crystal; theory; remark; result
amorphous SiO₂-B₂O₃-Na₂O-CaO-MgO (17.6 mol% Na₂O, 7.5 mol% CaO, 5 mol% B₂O₃ and 4.9 mol% MgO, balance SiO₂); r2SCAN+rVV10; a learned potential made the glass; "mean Born charge (B) 2.03 e; mean Born charge (Ca) 2.30 e; mean Born charge (Mg) 1.91 e; mean Born charge (Na) 1.08 e; mean Born charge (O) -1.61 e; mean Born charge (Si) 3.03 e"
Pb20Te20O60 glass; r2SCAN+rVV10; a learned potential made the glass; "mean Born charge (O) -2.26 e; mean Born charge (Pb) 3.14 e; mean Born charge (Te) 3.61 e"
silicon-selenium glass (44 at.% Si and 56 at.% Se); r2SCAN+rVV10; a learned potential made the glass; "mean Born charge (Se) -1.26 e; mean Born charge (Si) 1.60 e"
amorphous Si70Ca24B6 oxynitride with 68% N; r2SCAN+rVV10; a learned potential made the glass; "mean Born charge (B) 2.08 e; mean Born charge (Ca) 2.41 e; mean Born charge (N) -2.33 e; mean Born charge (O) -1.99 e; mean Born charge (Si) 3.10 e"
germanium-sulfur glass (41 at.% Ge and 59 at.% S); r2SCAN+rVV10; a learned potential made the glass; "mean Born charge (Ge) 2.39 e; mean Born charge (S) -1.66 e"
amorphous B58Ge18Si18Zn6 oxide; r2SCAN+rVV10; "a learned potential made the glass; the cells have voids"; "mean Born charge (B) 2.21 e; mean Born charge (Ge) 3.22 e; mean Born charge (O) -1.56 e; mean Born charge (Si) 3.25 e; mean Born charge (Zn) 1.89 e"
Hf20.5Al5.5Zr5.5Si2.7O65.8 glass; r2SCAN+rVV10; a learned potential made the glass; "mean Born charge (Al) 3.03 e; mean Born charge (Hf) 4.93 e; mean Born charge (O) -2.36 e; mean Born charge (Si) 3.51 e; mean Born charge (Zr) 4.98 e"
Hf26.8Si11O35.5N26.7 glass; r2SCAN+rVV10; a learned potential made the glass; "mean Born charge (Hf) 4.79 e; mean Born charge (N) -2.95 e; mean Born charge (O) -2.46 e; mean Born charge (Si) 3.45 e"
La15.7Hf13.3Zr11.3O34.1N25.7 glass; r2SCAN+rVV10; a learned potential made the glass; "mean Born charge (Hf) 4.52 e; mean Born charge (La) 4.20 e; mean Born charge (N) -3.34 e; mean Born charge (O) -2.73 e; mean Born charge (Zr) 4.74 e"
amorphous Hf87Si13 oxynitride with 31% N; r2SCAN+rVV10; a learned potential made the glass; "mean Born charge (Hf) 4.90 e; mean Born charge (N) -3.08 e; mean Born charge (O) -2.57 e; mean Born charge (Si) 3.51 e"
germanium-antimony-selenium-sulfur glass (10 at.% Ge, 28 at.% Sb, 42 at.% Se and 20 at.% S); r2SCAN+rVV10; a learned potential made the glass; "mean Born charge (Ge) 2.64 e; mean Born charge (S) -1.94 e; mean Born charge (Sb) 3.01 e; mean Born charge (Se) -1.75 e"
amorphous Ge13Te55Se32; r2SCAN+rVV10; a learned potential made the glass; "mean Born charge (Ge) 2.48 e; mean Born charge (Se) -1.38 e; mean Born charge (Te) 0.23 e"
amorphous As27Se43S30; r2SCAN+rVV10; a learned potential made the glass; "mean Born charge (As) 1.79 e; mean Born charge (S) -0.90 e; mean Born charge (Se) -0.51 e"
Ta13.7W7.4Ge4.9Ti2.6O71.4 glass; r2SCAN+rVV10; "a learned potential made the glass; the cells have voids"; "mean Born charge (Ge) 3.95 e; mean Born charge (O) -2.21 e; mean Born charge (Ta) 6.17 e; mean Born charge (Ti) 5.03 e; mean Born charge (W) 5.34 e"
Sn14.1In13.4Ga9.7O62.8 glass; r2SCAN+rVV10; a learned potential made the glass; "mean Born charge (Ga) 3.00 e; mean Born charge (In) 3.34 e; mean Born charge (O) -2.07 e; mean Born charge (Sn) 4.05 e"
amorphous Zn70Sn30 oxide; r2SCAN+rVV10; a learned potential made the glass; "mean Born charge (O) -2.07 e; mean Born charge (Sn) 3.96 e; mean Born charge (Zn) 2.15 e"
amorphous Al45Y24Si19Hf12 oxynitride with 19% N; r2SCAN+rVV10; a learned potential made the glass; "mean Born charge (Al) 2.76 e; mean Born charge (Hf) 4.38 e; mean Born charge (N) -2.41 e; mean Born charge (O) -2.09 e; mean Born charge (Si) 3.17 e; mean Born charge (Y) 3.73 e"
amorphous Si65Al13Y13B9 oxide; r2SCAN+rVV10; a learned potential made the glass; "mean Born charge (Al) 2.69 e; mean Born charge (B) 2.23 e; mean Born charge (O) -1.70 e; mean Born charge (Si) 3.22 e; mean Born charge (Y) 3.48 e"
Ta16.8Si5.6Hf5.3Al3.4O68.9 glass; r2SCAN+rVV10; a learned potential made the glass; "mean Born charge (Al) 3.25 e; mean Born charge (Hf) 4.96 e; mean Born charge (O) -2.23 e; mean Born charge (Si) 3.75 e; mean Born charge (Ta) 5.65 e"
Ta12.1Si9.6Zr7Y3.2O68.2 glass; r2SCAN+rVV10; a learned potential made the glass; "mean Born charge (O) -2.22 e; mean Born charge (Si) 3.66 e; mean Born charge (Ta) 5.54 e; mean Born charge (Y) 3.96 e; mean Born charge (Zr) 5.02 e"
amorphous Ga24Sb18Se33Te25; r2SCAN+rVV10; a learned potential made the glass; "mean Born charge (Ga) 2.55 e; mean Born charge (Sb) 2.48 e; mean Born charge (Se) -2.08 e; mean Born charge (Te) -1.49 e"
Ta22Zr6.2Si1.5O70.3 glass; r2SCAN+rVV10; a learned potential made the glass; "mean Born charge (O) -2.44 e; mean Born charge (Si) 4.21 e; mean Born charge (Ta) 6.02 e; mean Born charge (Zr) 5.34 e"
Si18.9K11.3P7.5O62.3 glass; r2SCAN+rVV10; a learned potential made the glass; "mean Born charge (K) 1.18 e; mean Born charge (O) -1.54 e; mean Born charge (P) 3.22 e; mean Born charge (Si) 3.08 e"
silicon-tellurium-selenium glass (24 at.% Si, 26 at.% Te and 50 at.% Se); r2SCAN+rVV10; a learned potential made the glass; "mean Born charge (Se) -1.19 e; mean Born charge (Si) 2.31 e; mean Born charge (Te) 0.18 e"